Computed values

PON in I212121, orthorhombic by r2SCAN => total magnetic moment per atom 0.0 μ_B/atom
Y3Ni2In in Amm2, orthorhombic, H_{i} by PBE => binding energy of an extra hydrogen atom to the host lattice 0.85 eV, lattice volume expansion due to a single hydrogen interstitial 1.2 Å^3, change in total magnetic moment of the cell on adding one H atom 0.00 μ_B
BaMo4P4 in Cmmm, orthorhombic by PBE => density 6.12 g/cc, formation energy ΔEcp relative to the most competing phases 213 meV per atom, cohesive energy 5.05 eV/atom, Fermi-level density of states 0.72 per eV per atom
Ba3Ga2O5Br2 in I4/mmm by HSE06 => computed bandgap 2.7 eV
cubic perovskite CsPbF3 by HSE06 => computed Eg^dir 3.81 eV
layered perovskite K2ZnF4 by r2SCAN+rVV10 => density 3.47 g/cc, formation energy ΔEcp relative to the most competing phases -3 meV per atom, cohesive energy 3.92 eV/atom
ReRh2Pt in P4mm by r2SCAN => formation energy ΔEcp relative to the most competing phases 42 meV per atom, Fermi-level density of states 0.94 per eV per atom
ThRh2B2C in I4/mmm, tetragonal by r2SCAN => density 10.26 g/cc, formation energy ΔEcp relative to the most competing phases -35 meV per atom, cohesive energy 6.88 eV/atom, Fermi-level density of states 0.18 per eV per atom
Al/N co-doped 4H-SiC (N_Al = 10^19.5 cm⁻³, N_N = 10^19 cm⁻³, T_growth = 2200 °C, anion share = 1) by VASP (PBEsol with hybrid band edges) => log10 hole carrier concentration (cm-3) 15.16, acceptor energy level 0.354 eV, log₁₀ of the charge carried by compensating defects in e per cm³ 18.91, chemical-potential supersaturation -0.695 eV
BiTiO3Cl(001) slab in C2/m, monoclinic by HSE06, with the vacuum from r2SCAN+rVV10 => HSE06-calculated ionization energy (IE) 7.57 eV, E_vac − E_CBM (HSE06, most stable face) 3.79 eV
HgCd2F6(101) slab in Immm, orthorhombic by HSE06, with the vacuum from r2SCAN+rVV10 => HSE06-calculated ionization energy (IE) 9.16 eV, E_vac − E_CBM (HSE06, most stable face) 5.11 eV
Ba2MgMoO6(110) slab in Fm-3m, cubic by band alignment in G0W0 (on r2SCAN's bands) => IP (G0W0) 7.03 eV, G0W0 electron affinity of the most stable surface 3.23 eV
BeW2S7(001) slab in C2, monoclinic by r2SCAN+rVV10 => IP 6.7 eV
Li2PtSn(110) slab in F-43m, cubic by r2SCAN => surface energy per unit area 0.9 J/m^2
Br|Ge1Si1|CN at −1% strain with 25×10¹² electrons per cm² by VASP (PBE, rigid bands) => Stark shift of Eg 64 meV, Vg 1.71 V, capacitive effective thickness 1.38 nm
Ba2CaB6O12 in R-3, (01-15) surface by r2SCAN+rVV10 => surface energy per unit area 0.6 J/m^2
CsAs4O6Cl in P6/mmm, hexagonal by vdW-DF3-opt2 => total magnetic moment per atom 0.0 μ_B/atom
CsNaMoO4 in I-4, tetragonal by r2SCAN => heat of formation -2.2 eV/atom
rock-salt YN(100) slab by r2SCAN+rVV10 => IP 3.4 eV
RuCO3 in R-3c, rhombohedral by r2SCAN => atomic volume 9 Å^3/atom
Si: the Si(001) surface with 4 O added, structure 1b1fb5 by r2SCAN => energy change from the start -2.16 eV
Zn-doped (10^20.4 cm⁻³) CuAlS2 alloyed with 10% CuGaS2 and grown at 950 °C with an anion share of 1 and a Cu share of 1 by VASP (PBEsol with hybrid band edges) => base-10 logarithm of the equilibrium solubility in cm⁻³ 21.09, chemical-potential supersaturation -0.176 eV
Ba2Rh3In(10-11) slab in R-3m, rhombohedral by learned potential, on a structure that it relaxed and DFT didn't => MLIP adsorption energy of N (MLIP-relaxed structure, no DFT relaxation) 0.12 eV
LaY2O3Br3 in C2/m by DD-r2SCANH with spin-orbit coupling => computed bandgap 5.8 eV